LDA gives S8 Si1 V4 (#216) a density of states within about 0.4 eV of the Fermi level of 0.628 states/eV per atom, a largest spin moment on one atom of 0.019 μB and a spin polarisation near the Fermi level of 5.41 %.
LDA predicts that Al1 Ga1 In3 N5 (#160) (under biaxial strain of +3% in the (10-10) plane) has an energy relative to the unstrained cell of 20.60 meV/atom and a mean in-plane stress, positive in tension of 8.400 GPa.